* CaLaPdZn (F-43m): r2SCAN states at the Fermi level per eV per atom of its element (Ca 3d) 0.41, states at the Fermi level per eV per atom of its element (La 5d) 1.11, states at the Fermi level per eV per atom of its element (La 4f) 0.13, states at the Fermi level per eV per atom of its element (Pd 4d) 0.17, states at the Fermi level per eV per atom of its element (Zn 3d) 0.009
* La₂Al₃Si (Pmm2, orthorhombic): r2SCAN states at the Fermi level per eV per atom of its element (La 5d) 0.72, states at the Fermi level per eV per atom of its element (La 4f) 0.055, states at the Fermi level per eV per atom of its element (Al 3p) 0.18, states at the Fermi level per eV per atom of its element (Si 3p) 0.098
* Er5Pt3 (P63/mcm): r2SCAN states at the Fermi level per eV per atom of its element (Er 5d) 0.94, states at the Fermi level per eV per atom of its element (Pt 5d) 0.14
* LaSnGe₂ (P4/mmm, tetragonal): r2SCAN states at the Fermi level per eV per atom of its element (La 5d) 0.34, states at the Fermi level per eV per atom of its element (La 4f) 0.20, states at the Fermi level per eV per atom of its element (Sn 5s) 0.071, states at the Fermi level per eV per atom of its element (Sn 5p) 0.39, states at the Fermi level per eV per atom of its element (Ge 4s) 0.065, states at the Fermi level per eV per atom of its element (Ge 4p) 0.50
* Zr₃Cu₂Zn₃ (P6̄2m, hexagonal): r2SCAN states at the Fermi level per eV per atom of its element (Zr 4d) 1.76, states at the Fermi level per eV per atom of its element (Cu 3d) 0.28, states at the Fermi level per eV per atom of its element (Zn 3d) 0.021
* Mg₂Pd₃Ga₂ (C2/m, monoclinic): r2SCAN states at the Fermi level per eV per atom of its element (Pd 4d) 0.18, states at the Fermi level per eV per atom of its element (Ga 4s) 0.062, states at the Fermi level per eV per atom of its element (Ga 4p) 0.40
* Mg₃IrIn₃ (P6₃/mmc, hexagonal): r2SCAN states at the Fermi level per eV per atom of its element (Ir 5d) 0.58, states at the Fermi level per eV per atom of its element (In 5s) 0.11, states at the Fermi level per eV per atom of its element (In 5p) 0.46
* Nb₃GaN (Cmcm, orthorhombic): r2SCAN states at the Fermi level per eV per atom of its element (Nb 4d) 0.65, states at the Fermi level per eV per atom of its element (Ga 4s) 0.013, states at the Fermi level per eV per atom of its element (Ga 4p) 0.12, states at the Fermi level per eV per atom of its element (N 2p) 0.10
* Hf3Rh2Pd (Cmmm): r2SCAN states at the Fermi level per eV per atom of its element (Hf 5d) 0.92, states at the Fermi level per eV per atom of its element (Rh 4d) 0.62, states at the Fermi level per eV per atom of its element (Pd 4d) 0.37
* Sr₂RhGa₃ (P6₃/mmc, hexagonal): r2SCAN states at the Fermi level per eV per atom of its element (Sr 4d) 0.35, states at the Fermi level per eV per atom of its element (Rh 4d) 0.42, states at the Fermi level per eV per atom of its element (Ga 4s) 0.035, states at the Fermi level per eV per atom of its element (Ga 4p) 0.43
* AuVTe4 (P2/m): r²SCAN+rVV10 states at the Fermi level per eV per atom of its element (Au 5d) 0.019, states at the Fermi level per eV per atom of its element (V 3d) 0.83, states at the Fermi level per eV per atom of its element (Te 5s) 0.004, states at the Fermi level per eV per atom of its element (Te 5p) 0.15
* barium monofluoride (R3̄m, rhombohedral): r2SCAN states at the Fermi level per eV per atom of its element (Ba 5d) 0.94, states at the Fermi level per eV per atom of its element (F 2p) 0.032
* Hf2NiAu3Al2 (P3m1): r2SCAN states at the Fermi level per eV per atom of its element (Hf 5d) 0.72, states at the Fermi level per eV per atom of its element (Ni 3d) 0.50, states at the Fermi level per eV per atom of its element (Au 5d) 0.11, states at the Fermi level per eV per atom of its element (Al 3p) 0.31
* Ba₂Pt₂Al (C2/c, monoclinic): r2SCAN states at the Fermi level per eV per atom of its element (Ba 5d) 0.22, states at the Fermi level per eV per atom of its element (Pt 5d) 0.095, states at the Fermi level per eV per atom of its element (Al 3p) 0.37
* BaSrZrNbO₆ (F4̄3m, cubic): r2SCAN states at the Fermi level per eV per atom of its element (Ba 5d) 0.062, states at the Fermi level per eV per atom of its element (Sr 4d) 0.054, states at the Fermi level per eV per atom of its element (Zr 4d) 0.59, states at the Fermi level per eV per atom of its element (Nb 4d) 1.26, states at the Fermi level per eV per atom of its element (O 2p) 0.034
* BaPdAgIn (R3m, rhombohedral): r2SCAN states at the Fermi level per eV per atom of its element (Ba 5d) 0.48, states at the Fermi level per eV per atom of its element (Pd 4d) 0.23, states at the Fermi level per eV per atom of its element (Ag 4d) 0.053, states at the Fermi level per eV per atom of its element (In 5s) 0.049, states at the Fermi level per eV per atom of its element (In 5p) 0.94